Calculated properties

compound  case  method  remark  result
gaseous Si(iPr)Cl3  name: trichloro(isopropyl)silane  PBE0-D3(BJ)//ωB97X-D3(BJ)  not checked against measurements  vertical IP 10.42 eV; adiabatic ionisation potential (AIP) 9.53 eV; anion vertical detachment energy 2.48 eV
the aqueous cleavage of the In-P bond of InCl2(H2O)-PH2 (a cluster model of InP) by H3PO4  3 further explicit waters, etchant at 1 mol/L, a path on which the metal first binds the new group  PBE0-D3(BJ)/SMD//B3LYP-D4  this method missed its lab check; includes the metal's uptake of water; the metal may hold too few waters  ΔG of the reactant complex vs. separated reactants (25 °C) 9.9 kJ/mol; Gibbs free energy of the first transition state (In-O bond formation) relative to the separated reactants at 25 °C 27.9 kJ/mol; G(first intermediate) − G(separated reactants) at 25 °C (intermediate with the bond intact and a new non-water group on the metal) -14.6 kJ/mol; G_rel of the 2nd TS (2 H transfers, T = 25 °C, zero at isolated reactants) 36.1 kJ/mol; second-intermediate free energy referenced to the free reactants (bond not yet broken, entering group other than water bonded to the metal, 25 °C) -0.7 kJ/mol; ΔG(separated reactants → In-P cleavage TS3) at 25 °C 24.9 kJ/mol
gas-phase reaction SnF4(thf) → SnF4 + THF  thf: tetrahydrofuran  CCSD(T)//PBE0-D3(BJ)  not checked against measurements  bond dissociation enthalpy at 298 K 102.5 kJ/mol
aluminum nitride  nitrogen on the aluminum site, charge -3, spin 1/2, about C1 symmetry, nucleus: N with 1 N at 1.34 Å and 2 Al at 1.81 Å, 1.34 Å from the atom with the most spin  r²SCAN on HSE06 geometries  in a test radical the isotropic part was over 25% off the all-electron value  ¹⁴N isotropic hyperfine coupling constant 22.9 MHz; nitrogen-14 anisotropic hyperfine parameter (A∥ − a)/2 21.1 MHz
perovskite modification of CaTiO3  (001) film pseudomorphic on SrVO3, P21/m phase, pseudocubic notation with a ≤ b  GGA-PBEsol  the same calculation in PBEsol on the r2SCAN+rVV10 structure missed its lab check; its symmetry isn't settled  clamped-ion permittivity ε∞,a 6.29; ion-clamped dielectric constant along b 6.28; optical-frequency dielectric constant for E ∥ c 6.29
bare W(110)  tricarbonyl(trimethylenemethane)ruthenium adsorbed on a full inhibitor layer of trimethoxy(propyl)silane (bound by Si(nPr)(OMe)3 → SiC5H13O2* + CH2O* + ½ H2; 2.0 per nm²), less one molecule per cell,, 1.48 nm² cell  transition-state theory on optB88-vdW//r²SCAN+rVV10  not checked against measurements; the adsorbed molecule has taken so much charge that it has all but reacted; the reference layer relaxed to a lower form; with estimated vibrations  activation energy of non-dissociative desorption at 250 °C (Arrhenius) 4.09 eV; log10 of the first-order rate constant for molecular desorption in s⁻¹ at 150 °C -28.4; log10 of the first-order rate constant for molecular desorption in s⁻¹ at 250 °C -19.1; log10 of the first-order rate constant for molecular desorption in s⁻¹ at 350 °C -12.8
conversion of H3PO4 and SiH(SiH3)3 to Si(SiH3)3(OP(O)(OH)2) and H2 in aqueous medium  solutes in molecular (undissociated) form, 1 M in pure water, implicit solvation only  LC-ωPBE-D3(BJ)/SMD//B3LYP-D4  checked against only a few measurements  Gibbs free energy change for the reaction at 25 °C -34.4 kJ/mol
the gas-phase dissociative electron attachment e⁻ + GeMeCl2 → GeMeCl⁻ + Cl  -  PBE0-D3(BJ)//ωB97X-D3(BJ)  not checked against measurements  thermochemical threshold at 0 K 1.68 eV